First-principles data

r²SCAN+rVV10 predicts that Au3SnBi2 [Cmcm] has a stiffness coefficient c44 of 25.4 GPa, a stiffness coefficient c55 of 24.1 GPa and a stiffness coefficient c66 of 12.1 GPa.
r2SCAN meta-GGA gives MgTiNiZn [F4̄3m] an interband contribution to ε_2 at 0.5 eV of 37, an interband contribution to ε_2 at 0.75 eV of 79, an interband contribution to ε_2 at 1 eV of 49, an interband contribution to ε_2 at 1.25 eV of 24, an interband contribution to ε_2 at 1.5 eV of 19 and an interband contribution to ε_2 at 2 eV of 18.
r²SCAN+rVV10 gives Ni₂VTe₂Se [P2₁/m] a stiffness coefficient c11 of 33.9 GPa, a stiffness coefficient c12 of 22.2 GPa, a stiffness coefficient c13 of 18.5 GPa, a stiffness coefficient c22 of 80.5 GPa, a stiffness coefficient c23 of 29.0 GPa and a stiffness coefficient c33 of 81.9 GPa.
r2SCAN meta-GGA gives La3PrZr4O14 [R-3m] a valence-band hole effective mass within the ab plane of 1.9 m0 and a hole mass parallel to the c-axis of 1.7 m0.
r²SCAN+U+rVV10 gives KCo2SbCl8 [R-3] an energy separation to the next valence band of the same spin of 0.07 eV.
HSE06 hybrid DFT predicts that Mg2(AsO4)F [Cc] has a calculated band gap of 6.04 eV.
r2SCAN meta-GGA predicts that Sr2RuCuN [P4/mmm] has a shear modulus G of 38.0 GPa, a Young modulus of 96.8 GPa, a lateral contraction ratio ν of 0.27, a ρ of 5.42 g cm⁻³, a bulk modulus B of 62.7 GPa and an elastic anisotropy (universal index) of 3.0.
r2SCAN meta-GGA predicts that Y₂Ni₂Ge [C2/c] has a formation energy from the elements of -0.62 eV atom⁻¹.
r2SCAN meta-GGA predicts that Sr2Pd3Sn4Ge [P-4m2] has an interband contribution to ε_2 at 3 eV of 9.3 and an interband contribution to ε_2 at 5 eV of 6.1.
r²SCAN+rVV10 predicts that C₃₀H₂₈CuN₈O₆S₂ [P1̄] has an electron occupation of the 3d subshell per copper atom of 9.2, an occupied Cu 3d band centre relative to the VBM of -2.18 eV, an electron occupation of the 2p subshell per carbon atom of 2.7, an occupied C 2p band centre relative to the VBM of -5.21 eV, an electron occupation of the 2p subshell per oxygen atom of 4.5 and an occupied O 2p band centre relative to the VBM of -3.96 eV.
r2SCAN meta-GGA predicts that SrNb₁₀SiO₁₉ [P6₃] has a V_zz(Sr) of 0.82 ×10²¹ V/m², a quadrupole asymmetry parameter for strontium of 0.01, an unsigned quadrupole coupling constant (QCC) of Sr of 6.08 MHz, a highest zero-field quadrupole resonance frequency of the Sr nuclei of 1.01 MHz, a V_zz(Si) of 2.20 ×10²¹ V/m² and a quadrupole asymmetry parameter for silicon of 0.00.
r2SCAN meta-GGA predicts that NaTl2AsF6 [Fm-3m] has an As–F nearest-neighbor distance of 2.06 Å, a Na–F nearest-neighbor distance of 2.26 Å and a Tl–F nearest-neighbor distance of 3.05 Å.
r²SCAN+rVV10 gives Cs₂TeI₄Cl₂ [I4/mmm] an electron effective mass in the ab plane of 0.30 m0 and an electron effective mass along [001] of 0.98 m0.
r²SCAN+U predicts that Sr₃Fe₂PdO₉ [P3̄m1] (remark: metallic, and in good metals electrons carry most of the heat) has a K/μ of 1.83, a longitudinal elastic wave velocity (v_l) of 6.80 km s⁻¹, a transverse sound velocity of 3.82 km s⁻¹, a Debye velocity of 4.25 km s⁻¹, a Θ_D of 558 K and a minimum lattice thermal conductivity κ_min of 1.6 W/(m K).
r2SCAN meta-GGA gives Ba2RhPd3In4 [P-4m2] (remark: elastically unstable) a stiffness coefficient c11 of 88.9 GPa, a stiffness coefficient c12 of 50.4 GPa, a stiffness coefficient c13 of 64.0 GPa, a stiffness coefficient c33 of 88.3 GPa, a stiffness coefficient c44 of 8.5 GPa and a stiffness coefficient c66 of -2.3 GPa.
r2SCAN meta-GGA predicts that Pd₄As [P4̄2₁c] (remark: metallic, and in good metals electrons carry most of the heat) has a K/μ of 4.74, a longitudinal elastic wave velocity (v_l) of 4.40 km s⁻¹, a transverse sound velocity of 1.79 km s⁻¹, a Debye velocity of 2.02 km s⁻¹, a Θ_D of 242 K and a minimum lattice thermal conductivity κ_min of 0.71 W/(m K).